First-principles data

Calculations on a (100) film of SiO₂ (thickness t ≈ 13 Å) with r2SCAN yield an E_vac − E_CBM of 3.66 eV. Calculations on a sheet of GeP in C2/m (layer count 1) with HSE06@PBE yield an E_vac − E_CBM of 3.61 eV. Calculations on a sheet of GeI₂ in R3̄m (layer count 1) with rev-vdW-DF2 yield an E_vac − E_CBM of 3.90 eV. Calculations on the (001) surface of rock-salt ScN in Fm-3m (4.5 Å film) with r2SCAN yield an E_vac − E_CBM of 2.58 eV. Calculations on a (112̄0) slab of ordered In₀.₅Ga₀.₅Sb in P3m1 (8.9-Å-thick slab) with PBE yield an E_vac − E_CBM of 3.79 eV. With WC, we obtain for a (100) slab of In₂GaNAs₂ in Imm2 (3.9-Å-thick slab) an E_vac − E_CBM of 3.80 eV. Calculations on a (100) film of ScIn₃Te₄ (thickness t ≈ 8 Å) with PBE yield an E_vac − E_CBM of 4.28 eV. With AM05, we obtain for a (110) slab of Zn₃SO₂ in Cmc2₁ (15.3-Å-thick slab) an E_vac − E_CBM of 4.48 eV. With WC, we obtain for a (010) slab of ordered Mg₀.₂₅Cd₀.₂₅Zn₀.₅Te in Cm (9.0-Å-thick slab) an E_vac − E_CBM of 3.67 eV. Calculations on a (110) slab of anatase-type ZrO₂ in I4₁/amd (4.2-Å-thick slab) with PBEsol yield an E_vac − E_CBM of 2.54 eV. In the lab, ZrO2 (phase not stated) shows an electron affinity of 2.5 eV. With PW91, we obtain for a (110) slab of zinc-blende InBi (4.8-Å-thick slab) an E_vac − E_CBM of 3.45 eV. With PBE, we obtain for the (11-20) surface of TlBiSeTe in R3m (8.7 Å film) an E_vac − E_CBM of 3.69 eV. With PBE, we obtain for a (100) slab of TiSiO₄ in Cmmm (15.7-Å-thick slab) an E_vac − E_CBM of 6.52 eV. Calculations on a (111) slab of beta-Mg₂Si (11.0-Å-thick slab) with PBE yield an E_vac − E_CBM of 2.59 eV. With PBEsol, we obtain for the (10-10) surface of wurtzite AlN in P63mc (10.8 Å film) an E_vac − E_CBM of 3.04 eV. Experimentally, AlN (P63mc) has an electron affinity of 1.9 eV. Calculations on a sheet of WTeS in C2/m (1 layer) with PBE+D3(BJ) yield an E_vac − E_CBM of 3.43 eV.